V (Im-3m) by LDA (VWN) -> density of states within about 0.4 eV of the Fermi level 1.629 states/eV per atom
TiTa₃C₃ (R3m, no. 160), Nb at the Ta position (Nb_Ta) (site 1 of 3), 1 in 12 by DFT-LDA -> density of states within about 0.4 eV of the Fermi level 0.426 states/eV per atom